First-principles data

When a surface Ga atom (bonded to 4 O, and to N of the adsorbate; 1.0 Å below the adsorbate-free surface's top heavy atom) beside the adsorbed product of the step O-H* + Hf(NMe2)4 → O-Hf(NMe2)3* + HNMe2 on amorphous InGaZnO4 with 6.9 OH groups/nm² (areal coverage of 0.86 per square nanometer) is calculated with r²SCAN ΔSCF on r²SCAN+rVV10 geometries (remark: its lab check passed, but had no case like this; one small patch, and a learned potential made the glass; the surface is metastable, as it has a lower form; the product may have lower forms), the Ga 2p3/2 relative binding energy (substrate line set to zero) is 0.14 eV, the Ga 2p3/2 BE shift from the substrate line (initial-state part only) is -0.04 eV and the ΔBE_final(Ga 2p3/2) vs. substrate peak is 0.18 eV.
We ran r²SCAN ΔSCF on r²SCAN+rVV10 geometries on a Ga atom (in C4H10Ga; bonded to 2 C, and to 4 Mo of the surface) of reacted GaEt3 (split into C4H10Ga (on Mo) and C2H5 (on Mo)) on bare Mo(110) (coverage 0.89 per nm²) (remark: not checked against measurements; other products may be lower) and found that its core-level Ga 2p3/2 binding-energy shift (relative to Ga bonded to 3 C in gaseous GaEt3, after adding the adsorbate-free surface's work function) is -2.14 eV, its initial-state part of the Ga 2p3/2 shift (relative to Ga bonded to 3 C in gaseous GaEt3, after adding the adsorbate-free surface's work function) is 1.05 eV and its final-state (screening) part of the Ga 2p3/2 shift (relative to Ga bonded to 3 C in gaseous GaEt3, after adding the adsorbate-free surface's work function) is -3.19 eV.
We ran RPBE ΔSCF on r²SCAN+rVV10 geometries on a Ga atom (bonded to C, and to 3 Cu of the surface) of intact adsorbed GaMe on bare Cu(111) surface (areal coverage of 1.14 per square nanometer) (remark: not checked against measurements) and found that its core-level Ga 2p3/2 binding-energy shift (relative to Ga bonded to C in gaseous GaMe, after adding the adsorbate-free surface's work function) is -3.02 eV.
When a Ga atom (bonded to 6 O) of gaseous tris(acetylacetonato)gallium (Ga(acac)3) (in the isolated-molecule limit) is calculated with r²SCAN ΔSCF on r²SCAN+rVV10 geometries (remark: its lab check passed, but lacked some of these elements), the Ga 2p3/2 binding energy minus that of Ga bonded to 3 C in gaseous trimethylgallium is -0.62 eV, the initial-state part of the Ga 2p3/2 shift (relative to Ga bonded to 3 C in gaseous GaMe3) is -1.01 eV and the final-state (screening) part of the Ga 2p3/2 shift (relative to Ga bonded to 3 C in gaseous GaMe3) is 0.39 eV.
When a surface Ga atom (bonded to 3 As, and to C of the adsorbate; 0.1 Å below the adsorbate-free surface's top heavy atom) beside reacted InMe3 (split into C2H6In (on As) and CH3 (on Ga)) on clean GaAs(110) (areal coverage of 0.74 per square nanometer) is calculated with r²SCAN ΔSCF on r²SCAN+rVV10 geometries (remark: its lab check passed, but had no case like this; other products may be lower), the Ga 2p3/2 relative binding energy (substrate line set to zero) is -0.42 eV, the Ga 2p3/2 BE shift from the substrate line (initial-state part only) is -0.71 eV and the ΔBE_final(Ga 2p3/2) vs. substrate peak is 0.29 eV.
We ran r²SCAN ΔSCF on r²SCAN+rVV10 geometries on a surface Ga atom (bonded to 3 N, and to Cl of the adsorbate; level with the adsorbate-free surface's top heavy atom) beside reacted MoO2Cl2 (split into ClMoO2 (on Ga and N) and Cl (on Ga)) on clean GaN(10-10) (areal coverage of 1.01 per square nanometer) (remark: its lab check passed, but had no case like this; other products may be lower) and found that its Ga 2p3/2 relative binding energy (substrate line set to zero) is 0.93 eV, its Ga 2p3/2 BE shift from the substrate line (initial-state part only) is 0.77 eV and its ΔBE_final(Ga 2p3/2) vs. substrate peak is 0.16 eV.
When a Ga atom (bonded to 3 C, and to O of the surface) of intact adsorbed GaEt3 on amorphous HfO2 with 6.7 OH groups/nm² (areal coverage of 0.84 per square nanometer) is calculated with HSE06 ΔSCF on r²SCAN+rVV10 geometries (remark: not checked against measurements; one small patch, and a learned potential made the glass), the core-level Ga 2p3/2 binding-energy shift (relative to Ga bonded to 3 C in gaseous GaEt3) is -2.46 eV.
When a Ga atom (in C2H6Ga; bonded to 2 C, and to 2 O of the surface) of the adsorbed product of the step O-H* + GaMe3 → O-GaMe2* + CH4 on hydroxylated α-cristobalite SiO2(101) (single silanols, 4.9 OH/nm²) (areal coverage of 0.61 per square nanometer) is calculated with PBEsol ΔSCF on r²SCAN+rVV10 geometries (remark: not checked against measurements; the product may have lower forms), the Ga 2p3/2 binding energy minus that of Ga bonded to 3 C in gaseous trimethylgallium is -0.27 eV.
When a Ga atom (bonded to 3 C, and to 3 Ru of the surface) of intact adsorbed GaEt3 on bare Ru(0001) surface (areal coverage of 0.99 per square nanometer) is calculated with r²SCAN ΔSCF on r²SCAN+rVV10 geometries (remark: not checked against measurements; at best metastable, as a reacted form is lower), the core-level Ga 2p3/2 binding-energy shift (relative to Ga bonded to 3 C in gaseous GaEt3, after adding the adsorbate-free surface's work function) is -1.72 eV, the initial-state part of the Ga 2p3/2 shift (relative to Ga bonded to 3 C in gaseous GaEt3, after adding the adsorbate-free surface's work function) is 1.14 eV and the final-state (screening) part of the Ga 2p3/2 shift (relative to Ga bonded to 3 C in gaseous GaEt3, after adding the adsorbate-free surface's work function) is -2.86 eV.
We ran r²SCAN ΔSCF on r²SCAN+rVV10 geometries on a Ga atom (in C2H6Ga; bonded to 2 C, and to Si of the surface) of reacted GaMe3 (split into C2H6Ga (on Si) and CH3 (on Si)) on (2×1)-reconstructed Si(100) surface with each dimer atom capped by one H (areal coverage of 0.85 per square nanometer) (remark: not checked against measurements; other products may be lower) and found that its Ga 2p3/2 binding energy minus that of Ga bonded to 3 C in gaseous trimethylgallium is -1.18 eV, its initial-state part of the Ga 2p3/2 shift (relative to Ga bonded to 3 C in gaseous GaMe3) is 0.88 eV and its final-state (screening) part of the Ga 2p3/2 shift (relative to Ga bonded to 3 C in gaseous GaMe3) is -2.06 eV.
We ran HSE06 ΔSCF on r²SCAN+rVV10 geometries on a Ga atom (bonded to 3 F) of gaseous gallium trifluoride (GaF3) (in the isolated-molecule limit) (remark: its lab check passed, but lacked some of these elements) and found that its Ga 2p3/2 binding energy minus that of Ga bonded to 3 C in gaseous trimethylgallium is 4.12 eV.
We ran r²SCAN ΔSCF on r²SCAN+rVV10 geometries on a Ga atom (bonded to 3 C, and to 2 Ni of the surface) of intact adsorbed GaMe3 on clean NiSi(010) slab (Miller indices referred to the Pnma cell with b shortest) (areal coverage of 0.89 per square nanometer) (remark: not checked against measurements; the thin slab distorts; the surface is metastable, as it has a lower form; at best metastable, as a reacted form is lower) and found that its core-level Ga 2p3/2 binding-energy shift (relative to Ga bonded to 3 C in gaseous GaMe3, after adding the adsorbate-free surface's work function) is -2.26 eV, its initial-state part of the Ga 2p3/2 shift (relative to Ga bonded to 3 C in gaseous GaMe3, after adding the adsorbate-free surface's work function) is 0.47 eV and its final-state (screening) part of the Ga 2p3/2 shift (relative to Ga bonded to 3 C in gaseous GaMe3, after adding the adsorbate-free surface's work function) is -2.73 eV.
We ran RPBE ΔSCF on r²SCAN+rVV10 geometries on a Ga atom (bonded to 3 C, and to 2 Ru and Al of the surface) of intact adsorbed GaMe3 on clean RuAl(110) (areal coverage of 1.00 per square nanometer) (remark: not checked against measurements; at best metastable, as a reacted form is lower) and found that its core-level Ga 2p3/2 binding-energy shift (relative to Ga bonded to 3 C in gaseous GaMe3, after adding the adsorbate-free surface's work function) is -2.27 eV.
When a Ga atom (in C4H10Ga; bonded to 2 C, and to 2 Si and 2 Ti of the surface) of reacted GaEt3 (split into C4H10Ga (on Si and Ti) and C2H5 (on Si and Ti)) on clean C54 TiSi2(001) surface (areal coverage of 0.64 per square nanometer) is calculated with r²SCAN ΔSCF on r²SCAN+rVV10 geometries (remark: not checked against measurements; the thin slab distorts; the surface is metastable, as it has a lower form; other products may be lower), the core-level Ga 2p3/2 binding-energy shift (relative to Ga bonded to 3 C in gaseous GaEt3, after adding the adsorbate-free surface's work function) is -2.42 eV, the initial-state part of the Ga 2p3/2 shift (relative to Ga bonded to 3 C in gaseous GaEt3, after adding the adsorbate-free surface's work function) is 0.73 eV and the final-state (screening) part of the Ga 2p3/2 shift (relative to Ga bonded to 3 C in gaseous GaEt3, after adding the adsorbate-free surface's work function) is -3.15 eV.
When a Ga atom (in C2H6Ga; bonded to 2 C, and to 2 O of the surface) of the adsorbed product of the step O-H* + GaMe3 → O-GaMe2* + CH4 on hydroxylated β-Ga2O3(010), with 5.8 terminal OH and 5.8 bridging OH per nm² (coverage 0.73 per nm²) is calculated with r²SCAN ΔSCF on r²SCAN+rVV10 geometries (remark: not checked against measurements; the product may have lower forms), the Ga 2p3/2 binding energy minus that of Ga bonded to 3 C in gaseous trimethylgallium is -0.94 eV, the initial-state part of the Ga 2p3/2 shift (relative to Ga bonded to 3 C in gaseous GaMe3) is 0.02 eV and the final-state (screening) part of the Ga 2p3/2 shift (relative to Ga bonded to 3 C in gaseous GaMe3) is -0.96 eV.
We ran PBEsol ΔSCF on r²SCAN+rVV10 geometries on a Ga atom (in C4H10Ga; bonded to 2 C, and to 2 N of the surface) of the adsorbed product of the step N-H* + GaEt3 → N-GaEt2* + C2H6 on (0001) surface of β-Si3N4 with NH2 and NH coverages of 6.0 and 6.0 nm⁻² (areal coverage of 0.67 per square nanometer) (remark: not checked against measurements; the product may have lower forms) and found that its core-level Ga 2p3/2 binding-energy shift (relative to Ga bonded to 3 C in gaseous GaEt3) is -2.48 eV.
We ran PBEsol ΔSCF on r²SCAN+rVV10 geometries on a Ga atom (bonded to 3 N) of gaseous tris(diethylamido)gallium (Ga(NEt2)3) (in the isolated-molecule limit) (remark: its lab check passed, but lacked some of these elements) and found that its Ga 2p3/2 binding energy minus that of Ga bonded to 3 C in gaseous trimethylgallium is -0.80 eV.